gas-phase reaction Bi(NEtMe)3 + H2O → Bi(NEtMe)2(OH) + HNEtMe
functional: CCSD(T)//PBE0-D3(BJ)
remark: not checked against measurements
ΔH_rxn at 298 K: -18.3 kJ/mol

the gas-phase oxidative addition Ru(CH2CHCHCH2)(CO)2 + SiH4 → RuH(CH2CHCHCH2)(SiH3)(CO)2
functional: PW6B95-D3(BJ)//ωB97X-D3(BJ)
remark: the same calculation in ωB97M-V missed its lab check on transition metals' reaction enthalpies; the bond is only partly broken in the product
Δ_rH(298 K): -99.3 kJ/mol

gas-phase reaction SiCl3N(C(CH3)(NCH(CH3)2))(CH(CH3)2) → SiCl3N(C(CH3)(NCH(CH3)2))(CHCH3) + CH3
functional: rev-vdW-DF2//PBE0-D3(BJ)
remark: not checked against measurements
Δ_rH(298 K): 297.0 kJ/mol

gas-phase reaction Si(CH3)3(OC(CF3)(CHC(CF3)(O))) → Si(CH3)(OC(CF3)(CHC(CF3)(O))) + C2H6
functional: optB88-vdW//PBE0-D3(BJ)
remark: not checked against measurements; a ground state's spin is unsure
Δ_rH(298 K): 159.8 kJ/mol

gas-phase reaction Al(iPr-amd)I2 → AlHI2 + CH3CH(CH3)NC(CH3)NC(CH3)CH3, iPr-amd: N,N'-diisopropylacetamidinate
functional: ωB97M(2)//PBE0-D3(BJ)
remark: not checked against measurements
Δ_rH(298 K): 315.1 kJ/mol

the gas-phase reaction P(OEt)3 + H2O → P(OH)(OEt)2 + EtOH
functional: r2SCAN-D4//PBE0-D3(BJ)
remark: not checked against measurements
ΔH_rxn at 298 K: 8.8 kJ/mol

gas-phase ligand exchange between WCl6 and SiH2Cl2 to form WHCl5 and SiHCl3
functional: PW6B95-D3(BJ)//ωB97X-D3(BJ)
remark: not checked against measurements
Δ_rH(298 K): -6.4 kJ/mol

gas-phase ligand exchange between HfI4 and AlCl3 to form HfClI3 and AlCl2I
functional: ωB97M-V//ωB97X-D3(BJ)
remark: not checked against measurements
Δ_rH(298 K): -5.0 kJ/mol
ΔG_rxn (100 °C, 1 bar): -15.0 kJ/mol
ΔG_rxn (200 °C, 1 bar): -17.8 kJ/mol
ΔG_rxn (300 °C, 1 bar): -20.6 kJ/mol
ΔG_rxn (400 °C, 1 bar): -23.4 kJ/mol

gas-phase ligand exchange between BCl3 and BH3 to form BHCl2 and BH2Cl
functional: PBE0-D3(BJ)//ωB97X-D3(BJ)
remark: not checked against measurements
Δ_rH(298 K): -26.9 kJ/mol

gas-phase reaction CH3N(CH3)CH2CHNCH3 → HN(CH3)2 + CH2CHNCH2
functional: PBE0-D3(BJ)
remark: not checked against measurements
Δ_rH(298 K): 91.0 kJ/mol
entropy change of the reaction at 298 K and 1 bar: 170 J/(mol K)

gas-phase reaction AsCl3 + NH3 → AsCl2(NH2) + HCl
functional: ωB97M-V//PBE0-D3(BJ)
remark: not checked against measurements
ΔH_rxn at 298 K: 31.9 kJ/mol
G(products) − G(reactants) at 298 K and 1 bar: 29 kJ/mol
G(products) − G(reactants) at 500 K and 1 bar: 27 kJ/mol
G(products) − G(reactants) at 700 K and 1 bar: 24 kJ/mol

gas-phase oxidative addition RhCp + HI → RhHCpI
functional: PBE0-D3(BJ)//ωB97X-D3(BJ)
remark: the same calculation in ωB97M-V missed its lab check on transition metals' reaction enthalpies
Δ_rH(298 K): -227.6 kJ/mol